Computed values

compound  space group  system  functional  remark  lattice contribution to the thermal conductivity at 200 K [W/m-K]  lattice contribution to the thermal conductivity at 400 K [W/m-K]  lattice contribution to the thermal conductivity at 600 K [W/m-K]
3C-gallium phosphide  -  interstitial As atom (Asᵢ), charge -1, no free-carrier scattering, 1e20 defects/cm³  HSE06 (partly with r²SCAN force constants) + T-matrix and Boltzmann transport  the same calculation in r2SCAN missed its lab check on dopants that give free carriers; the defect's scattering is probably a little low; from a small supercell, whose images affect the defect strongly  34.0  20.4  15.2
bixbyite In2O3  Ia-3  Na on In's site, C2-symmetric In site, charge -2, no free-carrier scattering, 1e20 defects/cm³  r²SCAN + T-matrix and Boltzmann transport  this method missed its lab check on dopants that give free carriers; the defect's scattering is probably a little low; the change in the bonds probably reaches beyond the atoms calculated  20.0  9.03  6.08
wurtzite ZnO  P63mc  interstitial B, charge +3, no free-carrier scattering, 1e20 defects/cm³, averaged over directions  HSE06 (partly with r²SCAN force constants) + T-matrix and Boltzmann transport  the same calculation in r2SCAN missed its lab check on dopants that give free carriers; the defect's scattering is probably a little low; rough, as an atom is too loosely held to be harmonic  22.9  15.0  11.2
2H-aluminum nitride  -  Pd replacing Al (PdAl), charge -3, no free-carrier scattering, 1e20 defects/cm³, averaged over directions  PBEsol (partly with r²SCAN force constants) + T-matrix and Boltzmann transport  the same calculation in r2SCAN missed its lab check on dopants that give free carriers; the defect's scattering is probably a little low; from a small supercell, whose images affect the defect strongly; rough, as an atom is too loosely held to be harmonic  123  81.7  62.3
zinc-blende GaSb  F-43m  Co on Ga's site, charge -1, 3 unpaired electrons, no free-carrier scattering, 1e20 defects/cm³  PBEsol (partly with r²SCAN force constants) + T-matrix and Boltzmann transport  the same calculation in r2SCAN missed its lab check on dopants that give free carriers; the defect's scattering is probably a little low; leaves out scattering by the defect's spin or reorientation; the host's gap nearly or wholly closes in this functional  35.9  17.4  10.8
ZnInGaO4  R3m  Ce on In's site, ordered model, charge +1, no free-carrier scattering, 1e20 defects/cm³, averaged over directions  PBEsol (partly with r²SCAN force constants) + T-matrix and Boltzmann transport  the same calculation in r2SCAN missed its lab check on dopants that give free carriers; the defect's scattering is probably a little low; the real, disordered material conducts heat much less well  35.4  15.0  9.60
B3 aluminum phosphide  -  interstitial Ni atom (Niᵢ), neutral, 1e20 defects/cm³  HSE06 (partly with r²SCAN force constants) + T-matrix and Boltzmann transport  the same calculation in r2SCAN missed its lab check; rough, as an atom is too loosely held to be harmonic  91.2  49.5  33.7
cubic diamond (carbon)  -  I at a substitutional site (IC), charge +2, 1 unpaired electron, no free-carrier scattering, 1e20 defects/cm³  HSE06 (partly with r²SCAN force constants) + T-matrix and Boltzmann transport  the same calculation in r2SCAN missed its lab check on dopants that give free carriers; leaves out scattering by the defect's spin or reorientation; from a small supercell, whose images affect the defect strongly  450  343  337
α-gallium oxide  R3̄c  B replacing Ga (BGa), charge +4, B relaxed off the site, no free-carrier scattering, 1e20 defects/cm³, averaged over directions  HSE06 (partly with r²SCAN force constants) + T-matrix and Boltzmann transport  the same calculation in r2SCAN missed its lab check on dopants that give free carriers; the defect's scattering is probably a little low; rough, as an atom is too loosely held to be harmonic  11.0  6.98  5.25
β-silicon nitride  -  B replacing Si (BSi), neutral, 1 unpaired electron, 1e20 defects/cm³, averaged over directions  r²SCAN + T-matrix and Boltzmann transport  this method missed its lab check; leaves out scattering by the defect's spin or reorientation; this method makes the pure crystal's conductivity far too high  247  108  68.9
alpha-gallium nitride  -  interstitial Al atom (Alᵢ), charge +1, no free-carrier scattering, 1e20 defects/cm³, averaged over directions  r²SCAN + T-matrix and Boltzmann transport  this method missed its lab check on dopants that give free carriers; the defect's scattering is probably a little low  118  69.2  52.1
periclase (magnesium oxide)  -  B replacing O (BO), neutral, 3 unpaired electrons, 1e20 defects/cm³  HSE06 (partly with r²SCAN force constants) + T-matrix and Boltzmann transport  the same calculation in r2SCAN missed its lab check; leaves out scattering by the defect's spin or reorientation  73.0  34.9  22.5
zinc-blende indium arsenide  F4̄3m  Nb replacing In (NbIn), charge +1, 1 unpaired electron, no free-carrier scattering, 1e20 defects/cm³  r²SCAN + T-matrix and Boltzmann transport  this method missed its lab check on dopants that give free carriers; the defect's scattering is probably a little low; leaves out scattering by the defect's spin or reorientation; the host's gap nearly or wholly closes in this functional; sensitive to a small gap between the defect's levels  21.0  11.5  7.76
rutile germanium dioxide  -  C replacing O (CO), charge -1, 1 unpaired electron, no free-carrier scattering, 1e20 defects/cm³, averaged over directions  PBEsol (partly with r²SCAN force constants) + T-matrix and Boltzmann transport  the same calculation in r2SCAN missed its lab check on dopants that give free carriers; the defect's scattering is probably a little low; leaves out scattering by the defect's spin or reorientation  68.1  29.3  18.7
4H-silicon carbide  -  interstitial F atom (Fᵢ), 4H polytype, charge +1, no free-carrier scattering, 1e20 defects/cm³, averaged over directions  HSE06 (partly with r²SCAN force constants) + T-matrix and Boltzmann transport  the same calculation in r2SCAN missed its lab check on dopants that give free carriers; the defect's scattering is probably a little low; rough, as an atom is too loosely held to be harmonic  464  190  124
B3 aluminum antimonide  -  O replacing Sb (OSb), charge +1, O relaxed off the site, no free-carrier scattering, 1e20 defects/cm³  PBEsol (partly with r²SCAN force constants) + T-matrix and Boltzmann transport  the same calculation in r2SCAN missed its lab check on dopants that give free carriers; the defect's scattering is probably a little low  14.0  8.95  6.80